Computed values

the aqueous cleavage of the Si-C bond of Si(OSiH3)3-CH3 (a cluster model of a low-k organosilicate) by HF, 3 further explicit waters, etchant at 1 mol/L, direct path with no adduct
functional: DLPNO-CCSD(T)/CBS//B3LYP-D4 plus ωB97M-V/SMD solvation
remark: this method missed its lab check
ΔG‡(25 °C, largest rise from reactants or any earlier minimum): 187.1 kJ/mol
common logarithm of the transition-state theory (TST) rate per bond per second in 1 molar etchant at 25 °C: -20.0

CCCC adsorbed on Al/Ir-terminated IrAl(110)
functional: r2SCAN+rVV10//rev-vdW-DF2
remark: the same calculation in rev-vdW-DF2 missed its lab check
E_f (vs. CH4(g), H2(g)): 8.22 eV

loss of one H atom from adsorbed CH3CHCHC(CH3)O to the surface, forming CH3CCHC(CH3)O* and H*, on Si-terminated CoSi2(111)
functional: RPBE//rev-vdW-DF2
remark: not checked against measurements
ΔE_rxn (species adsorbed separately): 0.21 eV

pristine Ru(0001) slab, band of the in-plane vibration of H bonded to three Ru (2 modes per cell) at the reacting site before the step Br* + H* → HBr (earlier: HBr dissociates at a bond to H), simulation cell of 1.0 nm²
functional: r2SCAN+rVV10
remark: not checked against measurements
IR band intensity per simulation cell (electric field along the surface normal): 0.0 km/mol

a single Ag adatom on TiN(111), with a full layer of O in the places of the next N
functional: r2SCAN+rVV10
remark: an idealized termination
adatom–O bond length (shortest) at the most stable site: 2.39 angstrom
Δz from the clean surface's topmost atom, at the most stable binding site: 1.74 angstrom
Bader charge q in the most favorable site: 0.73 e
unsigned Hirshfeld spin moment of the adatom in its ground-state adsorption site: 0.00 μ_B

CCHCHCHCC(a) → CCHCHCHC(a) + C(a) on the iridium (211) surface
functional: RPBE//rev-vdW-DF2
activation barrier relative to the adsorbed reactant: 0.50 eV

amorphous In-Ga-Zn-O (In:Ga:Zn = 2:1:1), O atom (bonded to 2 Ga; to 1 In and 2 Ga without the defect; 3.49 Å from the defect) at an O vacancy (charge +2; the missing O was bonded to 1 In and 2 Ga; nearest metals In at 2.1 Å, Ga at 2.6 Å, Ga at 2.7 Å, Zn at 3.2 Å and In at 3.3 Å)
functional: LAK on r2SCAN geometries
remark: such values missed their lab check; a learned potential made the glass
nuclear quadrupole coupling constant C_Q of ¹⁷O: 4.59 MHz

Pd3In (Pm-3m, #221)
functional: DFT (PBEsol)
lattice parameter a: 3.970 angstrom

bare TiSi2 (001) substrate (C54 phase), N atom (bonded to 3 F, and to Ti of the surface) of intact adsorbed NF3, 0.64 nm⁻² coverage
functional: RPBE ΔSCF on r2SCAN+rVV10 geometries
remark: its lab check passed, but had no case like this; the thin slab distorts; the surface is metastable, as it has a lower form; at best metastable, as a reacted form is lower
binding energy E_b of the nitrogen 1s level with respect to the Fermi energy after calibration to one experimental line: 404.83 eV

clean monoclinic ZrO2(-111) surface, C atom (in C3H8N; bonded to 3 H and N) of the adsorbed product of the step Hf(NEtMe)4 → Hf(NEtMe)3* + NEtMe*, 0.75 nm⁻² coverage
functional: HSE06 ΔSCF on r2SCAN+rVV10 geometries
remark: not checked against measurements; the product may have lower forms
ΔBE(C 1s) relative to C bonded to 3 H and 1 N in Hf(NEtMe)4(g): -0.72 eV

NiAl (Pm-3m), free-standing 0.46 nm diameter [100] nanowire, 4 atoms per repeat, as Al2Ni2
functional: PBEsol on rescaled r2SCAN geometries
remark: not checked against measurements; the relaxation wasn't fully converged
energy ΔE above the bulk crystalline phase (T = 0 K): 1.604 eV per atom
energy relative to bulk, normalised to the nominal surface area (T = 0 K): 2.50 J m-2

P21/c monoclinic phase of HfO2 with Sr dopants at 3.12% of cation sites and charge-neutralizing O vacancies at 1.56% of sites, Hf31SrO63 SQS supercell, one configuration, matched to the polar phase's (001) plane at -3% biaxial strain, own lowest-energy orientation
functional: HSE06 on r2SCAN+rVV10 geometries
remark: not checked against measurements
total energy relative to the ferroelectric orthorhombic (Pca2_1) film: -42.4 meV per formula unit

gaseous Ge(O)H, name: hydridooxogermanium
functional: ωB97X-D3(BJ)
ZPVE: 0.201 eV

low-cristobalite SiO2(101) (OCH3 coverage: 4.9 nm⁻²), band of the O-C stretch of CH3 bonded to O (mixed with the Si-O stretch of O bonded to C and Si; skeletal bend at Si bonded to four O; 8 modes per cell), simulation cell of 1.6 nm²
functional: r2SCAN+rVV10
mean bond length ⟨r⟩ of the stretching bonds: 1.427 angstrom
k_∥ (Cartesian, interatomic, along the bond): 20.9 eV/Å²
fraction of the band's vibrational character from the assigned motion: 49 %

reaction BrNO(g) → NO(g) + Br(g)
functional: PBE0-D3(BJ)//ωB97X-D3(BJ)
remark: not checked against measurements
bond dissociation energy at 0 K: 1.24 eV

gaseous butanol (BuOH), C atom (bonded to 2 H and 2 C; C-C 1.52 Å), molecule in vacuo
functional: RPBE ΔSCF on r2SCAN+rVV10 geometries
carbon 1s ionisation energy referred to the vacuum level and calibrated against one measured line: 290.36 eV
carbon 1s core-electron binding energy shift (ΔCEBE) from C bonded to 4 H in gaseous CH4: -0.48 eV

clean (111) surface of copper, reaction CoCp2 → Co(C5H5)* + C5H5* (CoCp2 = bis(cyclopentadienyl)cobalt) at a full inhibitor layer of aniline (bound by aniline → C6H6N* + ½ H2; 5.4 per nm²), supercell area of 1.48 nm²
functional: optB88-vdW//r2SCAN+rVV10
remark: not checked against measurements; a surface atom is drawn up, over an unknown barrier; from a constrained structure, not a true saddle
transition-state level, with the zero of energy at the separated reactants: 3.03 eV
activation energy E_a referenced to the adsorbed state: 3.80 eV
inhibitor-induced shift in transition-state energy (inhibited minus uninhibited surface, each at its best site): 2.41 eV

amorphous AlOF, ligand transfer F* + Hacac → acac* + HF, which hands acac to a top Al atom (originally bonded to 4 F and 2 O), 1.39 nm² cell
functional: rev-vdW-DF2//r2SCAN+rVV10
remark: r2SCAN+rVV10 missed its lab check on barriers; a higher saddle may lie on the way; a lower path may exist; one site of one small amorphous model; other bonds change too; the barrier may be largely the molecule's release from another site; the starting site has a lower form
transition-state energy relative to the adsorbed products: 0.11 eV

Si0.5Ge0.5(100)-(2×1), with one H on each dimer atom, etch step (*Ge)2SiF2 + HF(g) + H2O(g) → (*Ge)SiF3 + *GeH + H2O(g) (HF breaking the Si-Ge back bond, with H2O as the proton's relay; once the site has reacted with 1 HF), at a site where one Si atom starts bonded to F at 1.60, F at 1.60, Ge at 2.37, Ge at 2.37 Å, 1.22 nm² cell
functional: r2SCAN+rVV10
remark: this method missed its lab check on barriers; a higher saddle may lie on the way; one random arrangement of the alloy; the saddle covers only a later part of the step
activation energy E_a, referenced to the adsorbed state: 1.00 eV
relative energy of the transition state, with the separated reactants as zero: 0.14 eV

wurtzite GaN, vacancy-As pair (V_Ga–As_N), overall spin moment 1 μB when the defect charge is 0, 0 μB when it is -1
functional: hybrid DFT (HSE06)
remark: the same atoms are lower as another defect; it has rearranged away from the named sites; one vibration describes it poorly; one charge is never the lowest (negative U); such values missed their lab check
Huang–Rhys factor S for relaxation in charge state 0 from the geometry of charge state -1: 65
ħω_eff, charge state q = 0, along the 0/-1 configuration coordinate: 24 meV
Huang–Rhys factor S for relaxation in charge state -1 from the geometry of charge state 0: 37
ħω_eff, charge state q = -1, along the 0/-1 configuration coordinate: 21 meV
photoluminescence linewidth at 0 K for recombination of a valence-band hole with the defect in charge state -1: 0.30 eV

AlH3 adsorbed on Al/Rh-terminated RhAl(110)
functional: RPBE//rev-vdW-DF2
remark: the same calculation in rev-vdW-DF2 missed its lab check on binding energies
harmonic Gibbs free energy of adsorption at 10 Pa and 200 °C: -1.61 eV
harmonic Gibbs free energy of adsorption at 10 Pa and 300 °C: -1.38 eV
harmonic Gibbs free energy of adsorption at 10 Pa and 400 °C: -1.16 eV

ZrPdSb (Pnma, #62), structure optimized with r2SCAN, axes chosen so that c > a > b
functional: PBEsol + Boltzmann transport with a constant mean free path
remark: the same calculation in r2SCAN missed its lab check
low-field Hall coefficient R_0 for H ∥ a at T = 295 K: 12.1 ×10⁻¹⁰ m³/C
initial slope dρ_H/dB of the ordinary Hall resistivity for B ∥ b at 295 K (negative if electron-like): 3.53 ×10⁻¹⁰ m³/C
R_H (ordinary, B → 0, B ∥ c, T = 295 K, negative if electron-like): 4.75 ×10⁻¹⁰ m³/C
low-field ordinary Hall constant at 295 K, averaged over field directions (positive if hole-like): 6.79 ×10⁻¹⁰ m³/C

freestanding (100)-oriented brookite (Pbca) TiO2 film 6 cation layers thick, top and bottom surfaces each with 1 H2O added per 28 Å², Miller indices of the 9.2 × 5.4 × 5.1 Å cell
functional: one-shot HSE06 on r2SCAN+rVV10 orbitals and geometries
remark: this method missed its lab check; sensitive to the arrangement of H; the k-mesh can miss a band edge
depth of the bulk valence band maximum below the average of the two surface vacuum levels: 8.14 eV

amorphous In-Ga-Zn oxide (In:Ga:Zn = 3:1:2), In atom (bonded to 6 O; 3.99 Å from the defect) at an O vacancy holding one H (charge -1; as H on metal; the missing O was bonded to 3 In and 1 Zn; nearest metals Zn at 1.7 Å, In at 2.1 Å, In at 2.4 Å, In at 2.5 Å and In at 3.5 Å)
functional: DFT (r2SCAN)
remark: such values missed their lab check, which had only other elements; a learned potential made the glass; it may ionize in a larger cell; metals trap two of the electrons, and in HSE06 such forms are almost never as stable as charge +1
nuclear quadrupole interaction constant C_Q(¹¹⁵In): 59 MHz
electric field gradient asymmetry parameter: 0.06